Ru₅AuGa₆(001) surface (Immm, orthorhombic), 6.4 Å thick layer; DFT-r2SCAN; avg. NN distance rNN: 2.569 angstrom; slab thickness between the outermost nuclei: 4.570 angstrom; minimum atomic pair distance r_min: 2.516 angstrom